According to r2SCAN+D3(BJ)-ATM, Bi replacing Cu (Bi_{Cu}) in chalcopyrite copper gallium telluride (1/8 substitution) (remark: doubtful) has a substitution energy of 3.09 eV.
At the GGA-PBEsol level, a (100)-oriented surface of SrMnNiAs2 [I-4m2] (film thickness 6.0 Å) shows an avg. NN distance rNN of 2.478 Å, a film thickness (nucleus to nucleus) of 4.180 Å and a shortest nearest-neighbor distance of 2.232 Å.
At the GGA-PBEsol level, Mo substituting for Sn in fluorite-type PtSn2 [Fm-3m] (1 in 16) (remark: doubtful) shows a substitution energy of 1.88 eV.
At the LDA level, As replacing N (As_{N}) in AgNCO [P2_1/m] (1/8 substitution) (remark: doubtful: it includes the strain energy of another functional's geometry) shows a substitution energy of 1.94 eV.
According to TASK, Ba2SrAg6 [P6/mmm] has a near-Fermi-level density of states (DOS, window half-width ≈ 0.4 eV) of 0.341 states/eV per atom.
According to LDA, a (11-20)-oriented surface of cadmium(II) sulfide [R3m] (film thickness 10.3 Å) (remark: doubtful: it includes the strain energy of another functional's geometry) has a surface energy σ of 0.51 J/m².
According to r2SCAN-L, Pt replacing Pd (Pt_{Pd}) in Mg5Pd [P31m] (1/12 substitution) has a near-Fermi-level density of states (DOS, window half-width ≈ 0.4 eV) of 0.382 states/eV per atom.
At the r2SCAN+SOC level, Mg replacing vanadium (Mg_{V}) in corundum-type vanadium trioxide [R-3c] (25% Mg doping) shows a near-Fermi-level density of states (DOS, window half-width ≈ 0.4 eV) of 0.463 states/eV per atom, a total spin moment per cell of 4.999 μB, a maximum site-projected spin moment of 1.671 μB and a maximum on-site orbital magnetic moment (absolute value) of 0.035 μB.
According to SG4, Ga replacing Cd (Ga_{Cd}) (site 4 of 7) in Cd7ZnS7Te [R3m] (1/21 substitution) has a theoretical electronic gap between occupied and empty levels of 0.000 eV.
At the r2SCAN+D3(BJ) level, Sc2ZrO [Cmmm] shows a volume of 17.3 Å3/atom.
At the HSE level, ZnCdHg4Se2Te4 [C2] shows a volume of 31.6 Å3/atom.
According to HSE, a film, in (100) orientation, of IrNi3B2 (~11 Å thick ({111} of the parent cubic lattice)) has a near-Fermi-level density of states (DOS, window half-width ≈ 0.2 eV) of 0.315 states/eV per atom.
According to HSE06+D3(BJ), a neutral Sc monovacancy (V_{Sc}) (next to 3 Se and 3 Te) in ScSbSe2Te [P1] (vs. pure elements, 30 atoms/cell) (remark: doubtful: it includes the strain energy of another functional's geometry) has a formation energy of 5.40 eV.
According to GGA-PBEsol, indium zinc sulfide [P-42m] has a static dielectric constant κ of 10.2.
According to r²SCAN, Sb substituting for Si (site 4 of 5) in MoSi5C6 [P3m1] (1 in 20) has a near-Fermi-level density of states (DOS, window half-width ≈ 0.4 eV) of 0.206 states/eV per atom.
At the LDA level, Ni3PdPt4Sn4 [Cm] (remark: doubtful: it includes the strain energy of another functional's geometry) shows an alloy formation enthalpy from the P21/m parent compounds PdPtSn and NiPtSn of 46.83 meV atom⁻¹.